With r²SCAN, we obtain for A15 Mo$_3$Ge (space group Pm-3n) a modulus of rigidity (Hill average) of 128.3 GPa, an aggregate Young's modulus Y (VRH) of 329.1 GPa, a second-order elastic constant C$_{11}$ of 461.2 GPa, a second-order elastic constant C$_{12}$ of 147.9 GPa, a second-order elastic constant C$_{44}$ of 112.3 GPa and a Poisson's ratio from the Hill-averaged bulk and shear moduli of 0.283.
Calculations on MgBeSi2P4 (space group I-4) with PET-OMat-S (machine-learned potential) yield a modulus of rigidity (Hill average) of 47.41 GPa, an aggregate Young's modulus Y (VRH) of 118.9 GPa, a second-order elastic constant C$_{11}$ of 125.4 GPa, a second-order elastic constant C$_{12}$ of 56.02 GPa, a second-order elastic constant C$_{13}$ of 59.69 GPa and a second-order elastic constant C$_{33}$ of 124.8 GPa.